Simulation summary

| Formula | Symmetry | Theory | Asymmetry parameter of the electric field gradient at the potassium site | Magnitude of e²qQ/h for ³⁹K [MHz] |
|---|---|---|---|---|
| Cs2KO(NO2) | I4cm | r2SCAN+rVV10 | 0.00 | 13.51 |